1. strontium platinum tin antimonide SrPt2SnSb [P4/nmm, #129]: DFT (r2SCAN) Pt 5d electron count per atom (filled states) 9.2, centroid of the occupied Pt 5d PDOS (EF = 0) -3.52 eV, Sn 5s electron count per atom (filled states) 1.5, centroid of the occupied Sn 5s PDOS (EF = 0) -7.82 eV, Sn 5p electron count per atom (filled states) 2.9, centroid of the occupied Sn 5p PDOS (EF = 0) -3.36 eV
2. nickel palladium fluoride NiPdF5 [P-1, #2]: r2SCAN+U Ni 3d electron count per atom (filled states) 8.1, occupied Ni 3d band center relative to the valence band maximum -2.70 eV, Pd 4d electron count per atom (filled states) 7.9, occupied Pd 4d band center relative to the valence band maximum -2.83 eV, F 2p electron count per atom (filled states) 5.6, occupied F 2p band center relative to the valence band maximum -3.95 eV
3. sodium cerium titanium oxide NaCeTi2O6 [Pmn2_1, #31]: r2SCAN+U Ce 5d electron count per atom (filled states) 1.2, occupied Ce 5d band center relative to the valence band maximum -4.84 eV, Ce 4f electron count per atom (filled states) 1.2, occupied Ce 4f band center relative to the valence band maximum -0.41 eV, Ti 3d electron count per atom (filled states) 1.9, occupied Ti 3d band center relative to the valence band maximum -5.16 eV
4. Cs2KAsO4 [P2_1/m, #11]: DFT (r2SCAN) As 4p electron count per atom (filled states) 1.2, occupied As 4p band center relative to the valence band maximum -3.54 eV, O 2p electron count per atom (filled states) 5.1, occupied O 2p band center relative to the valence band maximum -1.31 eV
5. cesium sodium bismuth chloride CsNa2BiCl6 [R3, #146]: r2SCAN+rVV10 Cs 5p electron count per atom (filled states) 6.0, occupied Cs 5p band center relative to the valence band maximum -6.08 eV, Bi 6s electron count per atom (filled states) 2.0, occupied Bi 6s band center relative to the valence band maximum -8.64 eV, Bi 6p electron count per atom (filled states) 1.8, Cl 3p electron count per atom (filled states) 5.6
6. rhodium zinc arsenide Rh6Zn5As [Immm, #71]: DFT (r2SCAN) Rh 4d electron count per atom (filled states) 8.6, centroid of the occupied Rh 4d PDOS (EF = 0) -2.38 eV, Zn 3d electron count per atom (filled states) 10, centroid of the occupied Zn 3d PDOS (EF = 0) -7.04 eV, As 4s electron count per atom (filled states) 1.5, centroid of the occupied As 4s PDOS (EF = 0) -12.71 eV
7. strontium manganese molybdenum nitride Sr2MnMoN4 [Pmmn, #59]: DFT (r2SCAN) Mn 3d electron count per atom (filled states) 5.3, occupied Mn 3d band center relative to the valence band maximum -2.76 eV, Mo 4d electron count per atom (filled states) 3.9, occupied Mo 4d band center relative to the valence band maximum -4.60 eV, N 2p electron count per atom (filled states) 4.4, occupied N 2p band center relative to the valence band maximum -3.26 eV
8. K3Pr2HoS6 [C2/m]: r2SCAN+rVV10 K 3p electron count per atom (filled states) 6.0, occupied K 3p band center relative to the valence band maximum -12.61 eV, Pr 5d electron count per atom (filled states) 1.8, Ho 5d electron count per atom (filled states) 1.8, S 3p electron count per atom (filled states) 4.9, occupied S 3p band center relative to the valence band maximum -1.29 eV